With HSE12s, we obtain for the BaTiH4 (11-20) surface in R-3m, No. 166 (d_slab = 3.4 Å) (remark: doubtful) a calculated minimum direct energy gap of 0.523 eV. Calculations on a neutral missing C atom (site 2 of 2) in Zr4C3O in Cmmm, No. 65 (pure-element reservoirs, 32-atom supercell) with MACE-MPA-0 (machine-learned potential) yield a ΔEf of 1.52 eV. Calculations on a neutral missing Rb atom in RbPd2F5 in Imma, No. 74 (32 atoms per supercell) with DFT (PBEsol) yield a density of states within about 0.4 eV of the Fermi energy of 0.533 states/eV per atom. With r2SCAN+rVV10, we obtain for neutral interstitial Pd in PdNiCuIn2 in P3m1, No. 156 (30 atoms per supercell) a density of states within about 0.4 eV of the Fermi energy of 0.413 states/eV per atom. With PBEsol+SOC, we obtain for Cr2FeAl in F-43m, No. 216 (remark: doubtful) a density of states within about 0.2 eV of the Fermi energy of 0.755 states/eV per atom, a largest on-site spin moment of 1.141 μ_B and a magnitude of the largest atomic orbital magnetic moment of 0.026 μ_B. Calculations on the (11-20) surface plane of PdS (palladium sulfide) in P63/mmc, No. 194 (d_slab = 7.2 Å) with DFT (PBEsol) yield a workfunction of 5.26 eV. With HSE06 hybrid DFT, we obtain for As substituting for Sb (8-fold site) in La3TiSb5 in P63/mcm (1 in 20) a substitution energy of -0.11 eV. With BEEF-vdW, we obtain for a neutral missing Y atom in Y2Ir3Ga in P63/mmc, No. 194 (pure-element reservoirs, 36-atom supercell) (remark: doubtful: it includes the strain energy of another functional's geometry) a ΔEf of 3.12 eV. With r2SCAN meta-GGA, we obtain for the SrPdAgAs2 (1 0 0) surface in P4/nmm, No. 129 (d_slab = 8.8 Å) a density of states within about 0.2 eV of the Fermi energy of 0.334 states/eV per atom. Calculations on AgTeI in C2/m, No. 12 with HSE06 hybrid DFT yield a calculated minimum direct energy gap of 1.142 eV and a directionally averaged hole effective mass (harmonic mean) of 1.764 m_e. Calculations on a neutral Cu vacancy (site 2 of 3) in Ca2YCu9 in C2/m (36-atom cell, from the pure elements) with r2SCAN meta-GGA yield a ΔEf of 1.06 eV. Calculations on PbInGaO4 in Imma, No. 74 with DD-r2SCANH yield a calculated electronic band gap of 2.99 eV.